Simulation summary

VNbTi2Si4 (Pmm2) by PET-OMat-S (machine-learned potential) -> lowest Γ-point phonon frequency excluding acoustic modes (imaginary reported as negative) 27.88 cm-1
ordered HgS0.5Se0.5 (P3m1) by DFT (PBEsol) -> lowest Γ-point phonon frequency excluding acoustic modes (imaginary reported as negative) 18.68 cm-1
Y4Sb2O (I4/mmm) by MACE-MPA-0 (machine-learned potential) -> lowest Γ-point phonon frequency excluding acoustic modes (imaginary reported as negative) -145.3 cm-1
TlAgTe (Pnma) by PET-MAD-S 1.6 (machine-learned potential) -> lowest Γ-point phonon frequency excluding acoustic modes (imaginary reported as negative) 22.96 cm-1